DFT results

single interstitial W atom in a-Zr₂Al₂O₇, charge state q = +3, lowest-energy site per supercell, averaged over supercells by DFT-r2SCAN (remark: this method missed its lab check; a learned potential made the glass) -> distance from W to its nearest atom 1.93 Å
elemental silicon (Si) (space group Fd3̄m), 90° Shockley partial dislocation with an W interstitial, Burgers vector 1/6⟨112⟩, line along ⟨110⟩, glide plane (111), core structure: glide set, with the single-period reconstruction, one defect per 15.4 Å of line by DFT-r2SCAN -> distance from W to its nearest atom (at the core, charge 0) 2.35 Å, Löwdin charge of W (at the core, charge 0) 0.09 e, distance of its best site from the core's centre (charge 0) 1.0 Å, excess Voronoi volume of its best site in the clean core (charge 0) 2.1 %